Calculated properties

* α-cristobalite SiO2(101) with 4.9 single silanols per nm², surface O atom (bonded to Si, and to Al of the adsorbate; 0.3 Å below the adsorbate-free surface's top heavy atom) beside the adsorbed product of the step O-AlMe(OiPr)* + O3 → O-Al(OiPr)(CH2-OOOH)* (earlier: AlMe2(OiPr) monomer binds at O-H and loses Me as CH4), coverage 0.61 per nm²: HSE06 ΔSCF on r2SCAN+rVV10 geometries (remark: its lab check passed, but had no case like this; the product may have lower forms) core-level O 1s binding energy (from the vacuum level of the adsorbate-free surface, calibrated to one measured line) 536.89 eV, core-level O 1s binding-energy shift (relative to the substrate's own line) -1.06 eV
* β-Si3N4(0001) with surface densities of 6.0 nm⁻² for NH2 and 6.0 nm⁻² for NH, band of the symmetric Si-Cl stretch of Cl bonded to Si (mixed with the skeletal bend at Si bonded to C, two Cl and N; one mode per cell) at the reacting site after the step N-H* + Si(nPr)Cl3 → N-Si(nPr)Cl2* + HCl, cell covering 1.5 square nanometres: rev-vdW-DF2 (remark: not checked against measurements; the product may have lower forms; less sure, as it couples to atoms that were held) infrared intensity (per cell, field normal to the surface) 6.9 km/mol
* the reaction SiHCl* → SiCl* + H* on W(110): RPBE//rev-vdW-DF2 activation barrier from the adsorbed reactant 0.03 eV
* Si-doped tetragonal HfO2 (P42/nmc) with 6.25% of the cation sites substituted, in-plane lattice fixed to the polar phase's (001) plane at -3% biaxial strain, most stable orientation of this phase, one Hf30Si2O64 special quasirandom structure: DFT (LDA) (remark: not checked against measurements; the tetragonal cell is distorted, and is tetragonal only on average) mean optical permittivity 5.03
* three-step Ni(Me-AMD)2/SiCl4/H2 thermal ALD process for NiSi2 on Si-terminated NiSi2(111), doses: 10 Pa for 2 s then 100 Pa for 10 s then 100 Pa for 10 s, with 5 s purges, Me-amd: N,N'-dimethylacetamidinate: a mean-field microkinetic model on r2SCAN+rVV10//rev-vdW-DF2 (worse than guessing on published processes) (remark: this model missed its lab check; growth from the precursor alone may be false; the precursor already loosens a ligand as it lands; the model has no sink for the precursor's carbon, so any that stays limits growth; saturation is unsure, as dense layers rebuild the surface; no growth of NiSi2, with solid Si3N4 favoured; that may be false, as this functional puts deposition too far uphill) net Ni growth per cycle (100 °C) 0.00 atoms/nm², net Si growth per cycle (100 °C) 0.00 atoms/nm²
* a-InGaZnO4 cooled at a rate of 270 × 10¹² K/s, In atom (bonded to 5 O at 2.03 to 2.20 Å) (the lower in coupling of 2 such), undefected host, quenched structure no. 3: LAK on r2SCAN geometries (remark: such values missed their lab check, which had only other elements; a learned potential made the glass) quadrupole coupling C_Q of ¹¹⁵In -212 MHz
* gaseous IrI, name: iridium monoiodide: PBE0-D3(BJ)//ωB97X-D3(BJ) (remark: not checked against measurements; a ground state's spin is unsure; probably a little low, as the bonds to iodine come out too short) anion vertical detachment energy 2.12 eV
* gaseous WF2Cl2, name: dichlorodifluorotungsten: binary-encounter-Bethe (BEB) theory on Hartree-Fock orbitals with an ωB97M-V threshold (remark: not checked against measurements; Hartree-Fock's electronic state may differ from DFT's) total electron-impact ionization cross section at 10 eV 0.167 Å², total electron-impact ionization cross section at 12 eV 0.442 Å², total electron-impact ionization cross section at 15 eV 1.13 Å², total electron-impact ionization cross section at 20 eV 3.41 Å², total electron-impact ionization cross section at 30 eV 7.16 Å², total electron-impact ionization cross section at 50 eV 10.5 Å²
* non-crystalline In–Ga–Zn oxide with [In]:[Ga]:[Zn] = 4:1:1, O atom (bonded to 2 In and 1 Ga; 3.27 Å from the defect) at an O vacancy holding one H (charge +1; as H on metal; the missing O was bonded to 3 In and 1 Ga; nearest metals In at 2.2 Å, In at 2.3 Å, Zn at 2.8 Å, In at 2.8 Å and Ga at 3.3 Å): DFT-r2SCAN (remark: not checked against measurements; a learned potential made the glass; without the cell's charged background, about 0.2 eV higher per unit of positive charge; with the core hole its sign may differ) initial-state O 1s binding-energy shift (relative to its element's mean in the defect-free film) -0.02 eV, initial-state O 1s binding-energy shift (relative to the same atom without the defect) -0.25 eV
* wurtzite-type ZnO, (0001) film with ε_xx = ε_yy = +1% in the film plane, all dipoles reversed together via the layered hexagonal structure: DFT-PBEsol (remark: not checked against measurements) switching barrier 198.6 meV per formula unit
* gaseous WOS, name: oxosulfidotungsten: binary-encounter-Bethe (BEB) theory on Hartree-Fock orbitals with an ωB97M-V threshold (remark: not checked against measurements; Hartree-Fock's electronic state may differ from DFT's; a ground state's spin is unsure; spin-contaminated) peak total electron-impact ionization cross section 10.0 Å², electron energy at the peak of the ionization cross section 68 eV
* gas-phase EI fragmentation pathway W(CO)2(NH3) + e⁻ → [W(CO)2]⁺ + NH3 + 2e⁻: PBE0-D3(BJ)//ωB97X-D3(BJ) (remark: not checked against measurements; a ground state's spin is unsure) thermochemical threshold energy at 0 K 8.86 eV
* phosphorus on Al sites in the Al3Sc(111) / Ta-terminated WC-type TaN(0001) coincidence interface, lowest-energy site, one solute atom per 0.87 nm², 1:4 surface unit cell match, twist angle 0°, TaN strain -1.6% and -1.6%: DFT-r2SCAN (remark: an idealized interface, with no sites tried inside the TaN) shortest P-Ta distance from the solute 2.61 Å, shortest P-Al distance from the solute 2.81 Å, shortest P-Sc distance from the solute 2.83 Å, shortest P-N distance from the solute 3.52 Å, Voronoi volume of the P solute 17.3 Å³
* SiMe3F adsorbed on Si(100)-(2×1), with one Cl on each dimer atom, coverage 0.85 per nm², intact: r2SCAN+rVV10 (remark: not checked against measurements) adsorption energy (negative if bound) -0.28 eV
* bilayer of α-In2Se3-type Ga2S3 (fourfold side up) on α-In2Se3-type Ga2S3 (fourfold side down) sliding from AbBcA BaCcB to AbBcA CbAaC stacking, site letters run upward through the stack, cations lowercase and anions uppercase: r2SCAN+rVV10 (remark: this method missed its lab check) width of a shear domain wall (Frenkel-Kontorova model) 3.86 nm
* H interstitial in amorphous Ga-Zn-O (Ga:Zn = 1:5), 150-atom model no. 5: HISS (remark: a learned potential made the glass; not checked against measurements) transition level below conduction band (+1/-1, between each charge's most stable site, counting only the hydride at -1) -0.32 eV, transition level below conduction band (+1/-1, between each charge's most stable site) -0.21 eV